First-principles data

Compound & Symmetry & Theory & Energy of formation [eV/atom] & lab value \\
\hline
Cu2HfSc & Fm-3m & DFT (r2SCAN) & -0.16 & - \\
CdCs2GeTe4 & C2 & r2SCAN+rVV10 & -0.74 & - \\
Li2BC & R3m & DFT (r2SCAN) & -0.32 & - \\
MgZn3S4 & P-43m & r2SCAN+rVV10 & -1.13 & - \\
TlPb2Br5 (thallium dilead pentabromide) & I4/mcm & r2SCAN+rVV10 & -1.05 & - \\
Cu4Sr3O8 & Ibam & r2SCAN+U & -1.75 & - \\
GaSiSe & R-3m & r2SCAN+D4 & -0.45 & - \\
Ag3PSe4 & Pmn21 & hybrid DFT (HSE06) & -0.20 & - \\
HgMgBaSb2 & P3m1 & HSE06+D3 & -0.73 & - \\
Li2O2 (dilithium peroxide) & Pnnm & DFT (r2SCAN) & -1.49 & Li2O2 (hexagonal, P63/mmc): formation enthalpy = -632.62 kJ/mol (298 K) \\
Ca4C & Pm-3m & DFT (r2SCAN) & 0.20 & - \\
ZnTe (zinc telluride) & P4/nmm & r2SCAN+rVV10 & -0.39 & ZnTe (zincblende, F-43m): formation enthalpy = -119.2 kJ/mol, or -0.6177 eV/atom (298 K) \\
Mg3CdS4 & Pm-3m & hybrid DFT (HSE06) & -1.33 & - \\
MgCa3Ge2Te2O14 & C2/m & hybrid DFT (HSE06) & -2.01 & - \\
GeSbSe3 & R-3 & HSE06+D3 & -0.26 & - \\
BaBi2Si3O12Te & P213 & DFT (r2SCAN) & -2.33 & - \\
LiAl5S8 & P4332 & DFT (r2SCAN) & -1.28 & - \\
Sn2ZnIr2 & P-4c2 & DFT (r2SCAN) & -0.18 & - \\
NiAs-type magnesium polonide & - & r2SCAN+rVV10 & -0.72 & - \\
CdBeSi2P4 & I-4 & DFT (r2SCAN) & -0.32 & - \\
Nb2TiHf & F-43m & DFT (r2SCAN) & 0.07 & - \\
Hf2N2Te & P-3m1 & DFT (r2SCAN) & -1.63 & - \\
YTa3S6 & P6322 & r2SCAN+rVV10 & -1.59 & - \\
Ge15Si3Se28S8 & Pmm2 & HSEsol & -0.33 & - \\
ZnLu2O4 & Fd-3m & DFT (r2SCAN) & -3.08 & - \\
Ru8Zn3Te19 & Cmc21 & r2SCAN+rVV10 & -0.40 & - \\
SnRu4Pa2Li & P4/mmm & DFT (r2SCAN) & -0.35 & - \\
Ti3Mn2GeO12 & Cmm2 & r2SCAN+U & -2.56 & - \\
CoGe (cobalt monogermanide) & Pnma & DFT (r2SCAN) & -0.10 & - \\
Zr4Hf2CsAs4Te4 & P2/m & DFT (r2SCAN) & -1.20 & - \\
Ga3Sc2Nd3O12 & Ia-3d & DFT (r2SCAN) & -3.21 & - \\
CoK3O4 & Fmm2 & r2SCAN+U & -1.30 & - \\